Calculated properties

formula & case & theory & remark & bond dissociation energy at 0 K [eV] \\
\hline
gas-phase Pt(OH)(acac) → Pt(OH) + acac & acac: acetylacetonato & PBE0-D3(BJ)//ωB97X-D3(BJ) & not checked against measurements & 3.46 \\